compound & space group & method & remark & energy of formation [eV per atom] \\
\hline
Mo2Se8TaW & P-6m2, No. 187 & r2SCAN meta-GGA & doubtful: it includes the strain energy of another functional's geometry & -0.73 \\
TaSiC2 & Pm & PET-MAD-S 1.6 (machine-learned potential) & - & -0.09 \\
HfO6PbSr2 & Fm-3m, No. 225 & optB88-vdW & doubtful: it includes the strain energy of another functional's geometry & -2.88 \\
Pd2HgSe3 & P-3m1 & DFT (PBE) & - & -0.30 \\